Simulation summary

Crystal & Functional & Remark & Result \\
\hline
Si$_{0.22}$B$_{0.15}$C$_{0.5}$N$_{0.13}$ glass (3.073 g/cm3) & r²SCAN & a learned potential made the glass & static k value 11.9 \\
S$_{41}$Ge$_{35}$As$_{24}$ glass & HSE06 & a learned potential made the glass & calculated band gap excluding tail states 2.06 eV \\
SiO$_{2}$/Nb$_{2}$O$_{5}$-doped TiO$_{2}$ glass (10.3 mol% SiO$_{2}$ and 2.6 mol% Nb$_{2}$O$_{5}$) & r²SCAN with HSE06's shift & a learned potential made the glass & calculated Tauc optical gap 3.91 eV; refractive index at 633 nm 2.341 \\
La$_{2}$O$_{3}$-Ta$_{2}$O$_{5}$-ZrO$_{2}$-TeO$_{2}$ glass (28.2 mol% Ta$_{2}$O$_{5}$, 9.1 mol% ZrO$_{2}$ and 9.1 mol% TeO$_{2}$, balance La$_{2}$O$_{3}$) & r²SCAN with HSE06's shift & a learned potential made the glass & calculated Tauc optical gap 4.90 eV; refractive index at 633 nm 2.073 \\
amorphous Zr50Bi32Ti18 oxide & r²SCAN with HSE06's shift & a learned potential made the glass & calculated Tauc optical gap 3.68 eV; refractive index at 633 nm 2.290 \\
As$_{36}$Te$_{30}$Sb$_{20}$Ge$_{14}$ glass & r²SCAN with HSE06's shift & a learned potential made the glass; this method failed a lab check: Tauc gap, between like materials & calculated Tauc optical gap 0.562 eV \\
amorphous C80B10N10 at 3.281 g/cm³ & r²SCAN+rVV10 & a learned potential made the glass & tensile modulus 754 GPa; average coordination number 3.79; average bond length 1.529 angstrom; formation energy E$_{f}$ 0.500 eV/atom; mean normal stress (positive in compression) 18 GPa \\
Te$_{50}$S$_{35}$Si$_{15}$ glass & r²SCAN+rVV10 & a learned potential made the glass & density (d) 4.111 g/cm3; tensile modulus 16.4 GPa; average coordination number 2.38; average bond length 2.448 angstrom; formation energy E$_{f}$ -0.211 eV/atom \\
Zr$_{0.5}$Ti$_{0.3}$Te$_{0.2}$O$_{2}$ glass & r²SCAN with HSE06's shift & a learned potential made the glass & calculated Tauc optical gap 3.95 eV; refractive index at 633 nm 2.210 \\
La$_{2}$O$_{3}$-ZrO$_{2}$-Sc$_{2}$O$_{3}$ glass (36.8 mol% La$_{2}$O$_{3}$ and 10.3 mol% Sc$_{2}$O$_{3}$, balance ZrO$_{2}$) & r²SCAN+rVV10 & a learned potential made the glass & density (d) 5.768 g/cm3; tensile modulus 106 GPa; mean coordination of the cations 6.52; average bond length 2.314 angstrom; formation energy E$_{f}$ -3.73 eV/atom \\
amorphous Si36H27C22N15 at 2.578 g/cm³ & r²SCAN with HSE06's shift & a learned potential made the glass; this method failed a lab check: refractive index & refractive index at 633 nm 2.281 \\
amorphous C59B22N13H6 at 2.664 g/cm³ & r²SCAN+rVV10 & a learned potential made the glass & tensile modulus 381 GPa; average coordination number 3.44; average bond length 1.516 angstrom; formation energy E$_{f}$ 0.213 eV/atom; mean normal stress (positive in compression) 7.7 GPa \\
amorphous N50Si43O7 at 3.077 g/cm³ & r²SCAN with HSE06's shift & a learned potential made the glass; this method failed a lab check: refractive index & refractive index at 633 nm 2.117 \\
Nb$_{2}$O$_{5}$-Ta$_{2}$O$_{5}$-HfO$_{2}$ glass (42.9 mol% Ta$_{2}$O$_{5}$ and 9.5 mol% HfO$_{2}$, balance Nb$_{2}$O$_{5}$) & r²SCAN & a learned potential made the glass & static k value 18.8 \\
WO$_{3}$/In$_{2}$O$_{3}$-doped ZnO glass (19 mol% WO$_{3}$ and 5.8 mol% In$_{2}$O$_{3}$) & r²SCAN+rVV10 & a learned potential made the glass & density (d) 6.285 g/cm3; tensile modulus 85.9 GPa; mean coordination of the cations 4.63; average bond length 1.985 angstrom; formation energy E$_{f}$ -1.80 eV/atom \\
Ge$_{50}$Te$_{38}$Sn$_{12}$ glass & r²SCAN with HSE06's shift & a learned potential made the glass & refractive index at 1550 nm 5.045 \\